Within r²SCAN, Mg3InSn2 (Cmmm) is found to have a shear modulus μ of 13.2 GPa, a modulus of elasticity in tension of 36.3 GPa, a negative ratio of transverse to axial strain of 0.38, a mass density of 5.08 g/cm3, a bulk modulus of 49.6 GPa and an elastic anisotropy (universal index) of 1.1.

Within r2SCAN+rVV10, LaBi2Sb (P4/mmm) is found to have an average atomic basin volume of lanthanum from Bader analysis of 23.4 Å^3, an average atomic basin volume of bismuth from Bader analysis of 31.8 Å^3 and an average atomic basin volume of antimony from Bader analysis of 32.7 Å^3.

La2NiPt4Si3 (P-4m2) was studied in r²SCAN, where its ρλ along the worst axis equals 40.0 ×10⁻¹⁶ Ω m² and its spin polarization of the current equals 8 %.

CaPt3P (I4mm) was studied in r²SCAN, where its volume equals 17.4 Å3/atom.

Within r²SCAN, SrIrIn2 (Cmcm) is found to have a shear modulus μ of 27.4 GPa, a modulus of elasticity in tension of 71.5 GPa, a negative ratio of transverse to axial strain of 0.30, a mass density of 8.72 g/cm3, a bulk modulus of 57.2 GPa and an elastic anisotropy (universal index) of 2.2.

Within r²SCAN, La2MoO4(SeO3)2 (P-1) is found to have a volume of 15.3 Å3/atom.

CrCo5Ir6 (Immm) was studied in r²SCAN, where its electronic density of states N(E_F) with SO coupling equals 1.10 per eV per atom and its cohesive energy with SOC equals 5.41 eV/atom.

Within r²SCAN, Cs2Li2RhO4 (Immm) is found to have a volume of 16.1 Å3/atom.